With r2SCAN meta-GGA, we obtain for tetragonal CeCu₂NpO₂S₂ in P4mm a mean Bader charge on cerium atoms of 2.01 e, a mean Bader charge on copper atoms of 0.43 e, a mean Bader charge on neptunium atoms of 2.04 e, a mean Bader charge on oxygen atoms of -1.32 e and a mean Bader charge on sulfur atoms of -1.13 e.
Calculations on hexagonal ordered W₀.₅Mo₀.₅CoP₂ in P6̄m2 with r2SCAN meta-GGA yield a mean Bader charge on tungsten atoms of 0.99 e, a mean Bader charge on molybdenum atoms of 0.86 e, a mean Bader charge on cobalt atoms of 0.20 e and a mean Bader charge on phosphorus atoms of -0.57 e.
Calculations on C9H8Br2O3 in P21 with r²SCAN+rVV10 yield a mean Bader charge on carbon atoms of 0.26 e, a mean Bader charge on hydrogen atoms of 0.14 e, a mean Bader charge on oxygen atoms of -1.15 e and a mean Bader charge on bromine atoms of 0.01 e.
With r2SCAN meta-GGA, we obtain for monoclinic NaCl₂F₈ in C2/c a mean Bader charge on sodium atoms of 0.92 e, a mean Bader charge on chlorine atoms of 1.43 e and a mean Bader charge on fluorine atoms of -0.47 e.
Calculations on MnSc2Se2S2 in Cm with r2SCAN meta-GGA yield a mean Bader charge on manganese atoms of 1.25 e, a mean Bader charge on scandium atoms of 1.82 e, a mean Bader charge on selenium atoms of -1.18 e and a mean Bader charge on sulfur atoms of -1.28 e.
With r²SCAN+U, we obtain for tetragonal Sr₃Fe₂O₄Cl₂ in I4/mmm a mean Bader charge on strontium atoms of 1.59 e, a mean Bader charge on iron atoms of 1.29 e, a mean Bader charge on oxygen atoms of -1.42 e and a mean Bader charge on chlorine atoms of -0.83 e.
Calculations on orthorhombic Zr₃Co₂Ir in Cmmm with r2SCAN meta-GGA yield a mean Bader charge on zirconium atoms of 1.47 e, a mean Bader charge on cobalt atoms of -1.15 e and a mean Bader charge on iridium atoms of -2.11 e.
With r²SCAN+U, we obtain for PtCr2O6 in Pnnm a mean Bader charge on platinum atoms of 1.74 e, a mean Bader charge on chromium atoms of 2.05 e and a mean Bader charge on oxygen atoms of -0.97 e.
Calculations on tetragonal Ca₂MgIr₄Ge₃ in P4̄m2 with r2SCAN meta-GGA yield a mean Bader charge on calcium atoms of 1.44 e, a mean Bader charge on magnesium atoms of 1.57 e, a mean Bader charge on iridium atoms of -1.29 e and a mean Bader charge on germanium atoms of 0.23 e.
With r2SCAN meta-GGA, we obtain for hexagonal NbIrP in P6̄2m a mean Bader charge on niobium atoms of 1.38 e, a mean Bader charge on iridium atoms of -0.77 e and a mean Bader charge on phosphorus atoms of -0.61 e.
Calculations on tetragonal Sc₂TiAl in P4/mmm with r2SCAN meta-GGA yield a mean Bader charge on scandium atoms of 1.13 e, a mean Bader charge on titanium atoms of -0.26 e and a mean Bader charge on aluminum atoms of -2.00 e.
Calculations on cubic YbZn₁₃ in Fm3̄c with r2SCAN meta-GGA yield a mean Bader charge on ytterbium atoms of 1.44 e and a mean Bader charge on zinc atoms of -0.11 e.
With r²SCAN+rVV10, we obtain for trigonal BaSrPt in P3m1 a mean Bader charge on barium atoms of 0.94 e, a mean Bader charge on strontium atoms of 0.91 e and a mean Bader charge on platinum atoms of -1.85 e.
Calculations on tetragonal Ca₂Ni₄CuGe₃ in P4̄m2 with r2SCAN meta-GGA yield a mean Bader charge on calcium atoms of 1.40 e, a mean Bader charge on nickel atoms of -0.40 e, a mean Bader charge on copper atoms of -0.16 e and a mean Bader charge on germanium atoms of -0.35 e.
Calculations on Sr3Ag4Au2 in C2/m with r2SCAN meta-GGA yield a mean Bader charge on strontium atoms of 1.42 e, a mean Bader charge on silver atoms of -0.55 e and a mean Bader charge on gold atoms of -1.02 e.
With r²SCAN+rVV10, we obtain for triclinic C₃H₉IN₆O in P1̄ a mean Bader charge on carbon atoms of 1.76 e, a mean Bader charge on hydrogen atoms of 0.52 e, a mean Bader charge on oxygen atoms of -1.23 e, a mean Bader charge on nitrogen atoms of -1.33 e and a mean Bader charge on iodine atoms of -0.72 e.
With r²SCAN+rVV10, we obtain for orthorhombic Sr₂AlSbTe₅ in Cmc2₁ a mean Bader charge on strontium atoms of 1.49 e, a mean Bader charge on aluminum atoms of 1.95 e, a mean Bader charge on antimony atoms of 0.69 e and a mean Bader charge on tellurium atoms of -1.13 e.
With r2SCAN meta-GGA, we obtain for rhombohedral BiSc₃(BO₃)₄ in R32 a mean Bader charge on bismuth atoms of 2.07 e, a mean Bader charge on scandium atoms of 2.18 e, a mean Bader charge on boron atoms of 2.42 e and a mean Bader charge on oxygen atoms of -1.53 e.
With r2SCAN meta-GGA, we obtain for Ca2Rh5GaSi2 in P4/mbm a mean Bader charge on calcium atoms of 1.34 e, a mean Bader charge on rhodium atoms of -0.91 e, a mean Bader charge on gallium atoms of 0.36 e and a mean Bader charge on silicon atoms of 0.76 e.
With r²SCAN+U, we obtain for Ag2CuCdCl6 in P1 a mean Bader charge on silver atoms of 0.64 e, a mean Bader charge on copper atoms of 1.01 e, a mean Bader charge on cadmium atoms of 1.23 e and a mean Bader charge on chlorine atoms of -0.59 e.
Calculations on Nb2Co3Ga2 in R3m with r2SCAN meta-GGA yield a mean Bader charge on niobium atoms of 1.15 e, a mean Bader charge on cobalt atoms of -0.72 e and a mean Bader charge on gallium atoms of -0.08 e.
Calculations on trigonal CaIn₂Ge₂ in P3̄m1 with r2SCAN meta-GGA yield a mean Bader charge on calcium atoms of 1.42 e, a mean Bader charge on indium atoms of 0.38 e and a mean Bader charge on germanium atoms of -1.09 e.
With r2SCAN meta-GGA, we obtain for Mg3Sb in Pm-3m a mean Bader charge on magnesium atoms of 0.97 e and a mean Bader charge on antimony atoms of -2.91 e.
Calculations on tetragonal Rh₃Ir₄ in I4/mmm with r2SCAN meta-GGA yield a mean Bader charge on rhodium atoms of 0.05 e and a mean Bader charge on iridium atoms of -0.04 e.
Calculations on La5Ga2Sn5 in C2/m with r2SCAN meta-GGA yield a mean Bader charge on lanthanum atoms of 1.37 e, a mean Bader charge on gallium atoms of -0.66 e and a mean Bader charge on tin atoms of -1.11 e.
With r2SCAN meta-GGA, we obtain for cubic Ba₃Rh₄In₄ in I4̄3m a mean Bader charge on barium atoms of 1.18 e, a mean Bader charge on rhodium atoms of -0.81 e and a mean Bader charge on indium atoms of -0.07 e.
Calculations on orthorhombic Cr₃Cl₅F in Cmmm with r²SCAN+U+rVV10 yield a mean Bader charge on chromium atoms of 1.42 e, a mean Bader charge on chlorine atoms of -0.69 e and a mean Bader charge on fluorine atoms of -0.81 e.
Calculations on Ag4AuTe5 in I4/m with r²SCAN+rVV10 yield a mean Bader charge on silver atoms of 0.18 e, a mean Bader charge on gold atoms of -0.21 e and a mean Bader charge on tellurium atoms of -0.10 e.
With r2SCAN meta-GGA, we obtain for tetragonal Be₂Am₂SiO₇ in P4̄2₁m a mean Bader charge on beryllium atoms of 1.76 e, a mean Bader charge on americium atoms of 2.14 e, a mean Bader charge on silicon atoms of 3.32 e and a mean Bader charge on oxygen atoms of -1.59 e.
With r2SCAN meta-GGA, we obtain for orthorhombic LaYAuSi₃ in Fmmm a mean Bader charge on lanthanum atoms of 1.51 e, a mean Bader charge on yttrium atoms of 1.69 e, a mean Bader charge on gold atoms of -1.59 e and a mean Bader charge on silicon atoms of -0.53 e.
With r2SCAN meta-GGA, we obtain for cubic VMnRuIr in F4̄3m a mean Bader charge on vanadium atoms of 1.28 e, a mean Bader charge on manganese atoms of 0.80 e, a mean Bader charge on ruthenium atoms of -0.66 e and a mean Bader charge on iridium atoms of -1.42 e.
With r²SCAN+U, we obtain for monoclinic Mg₄Mn₅Te₃O₁₈ in C2/c a mean Bader charge on magnesium atoms of 1.76 e, a mean Bader charge on manganese atoms of 1.54 e, a mean Bader charge on tellurium atoms of 3.45 e and a mean Bader charge on oxygen atoms of -1.39 e.